Computed values

A surface W atom (bonded to 10 W, and to C of the adsorbate; level with the adsorbate-free surface's top heavy atom) beside intact adsorbed Ru(EtCp)2 on clean (110) surface of tungsten (adsorption density 0.88 nm⁻²) was studied in RPBE ΔSCF on r²SCAN+rVV10 geometries (remark: its lab check passed, but had no case like this; partly dissociated, with a bond stretched by over 18%), where its EB(W 4f7/2) (EF = 0, calibrated to one experimental line) equals 31.18 eV and its binding energy offset of the tungsten 4f7/2 photoemission peak from the substrate's own peak equals -0.21 eV.